Compound	Symmetry	Case	Theory	Remark	Result
HfN (hafnium nitride)	Fm-3m, no. 225	Ru diffusing by the vacancy mechanism, on the Hf sublattice, in a pair with one Hf vacancy	PBEsol on r2SCAN geometries	the same calculation in r2SCAN missed its lab check; a lower path may be missing	activation energy of diffusion at a fixed vacancy concentration 2.75 eV
4H-silicon carbide	P63mc, no. 186	N-P pair (N(i)–P(Si)), 4H polytype, charge 0, on the Si site with 4 C at 1.89 to 1.90 Å, atom: P with 1 N at 1.57 Å and 3 C at 1.79 to 1.81 Å, part of the defect	PBEsol ΔSCF on r2SCAN geometries	such values missed their lab check, which had only other elements	P 2p core-level binding energy shift relative to substitutional P on the Si site in charge state +1 -0.81 eV
bare MgO(100)	-	Al atom (bonded to 3 Cl, and to O of the surface) of intact adsorbed AlCl3, coverage 0.71 per nm²	r2SCAN ΔSCF on r2SCAN+rVV10 geometries	not checked against measurements	ΔE_B(Al 2p3/2) relative to Al bound to 3 Cl in AlCl3(g) -3.32 eV; initial-state contribution to the aluminum 2p3/2 chemical shift from aluminum with 3 bonded chlorine neighbours in AlCl3 vapour -2.26 eV; final-state term of ΔBE(Al 2p3/2) vs. gas-phase AlCl3 (reference Al bonded to 3 Cl) -1.06 eV
elementary step TiNF3* + H* → TiNF2* + HF* on N/Ti-terminated TiN(100)	-	-	rev-vdW-DF2	this method missed its lab check; freeing the products takes more than this barrier; a reactant or product has no intact minimum	E_act vs. separately adsorbed reactants 1.53 eV
bare Ru(0001)	-	reaction SiMe2(C2H4CF3)(NMe2) → SiMe2(C2H4CF3)* + NMe2* (SiMe2(C2H4CF3)(NMe2) = (dimethylamino)dimethyl(3,3,3-trifluoropropyl)silane), 1.01 nm² cell, gas at 10 Pa	transition-state theory on r2SCAN+rVV10	this method missed its lab check on sticking probabilities; crowded by its periodic images; with estimated vibrations	log10(A / s⁻¹) for the reaction from the adsorbed state at 250 °C 12.3; log10 of the first-order rate constant for reaction of the adsorbed species, in s⁻¹, at 250 °C 2.7
aqueous cleavage of the Si-C bond of SiF-CH2 at a corner of the cage Si4(CH2)6, whose other corners bear H (a cluster model of SiC) by water	-	associative reaction in pure water with 3 more waters included explicitly	ωB97M-V/SMD//B3LYP-D4	this method missed its lab check; in ωB97M-V/SMD it lies below a neighboring minimum, so is no barrier from that side	Gibbs free energy of TS2 (2 H transfers) relative to the separated reactants at 25 °C 146.9 kJ/mol
theta-aluminum oxide	C2/m, no. 12	N-F pair (N(O)–F(O)), ground-state configuration in each charge state	HSE	not checked against measurements	minimum principal component of the elastic dipole tensor for q = 0 (positive = expansive) 4.4 eV; median of the three elastic dipole tensor eigenvalues for the defect with charge 0 (positive when the crystal tends to expand) 5.4 eV; largest eigenvalue of the defect force-dipole tensor at charge 0 (positive when the defect expands the lattice) 6.6 eV
dissociative electron attachment to gas-phase PbBr3 yielding Br⁻ and PbBr2	-	-	r2SCAN-D4//ωB97X-D3(BJ)	not checked against measurements	0 K thermochemical threshold energy -2.26 eV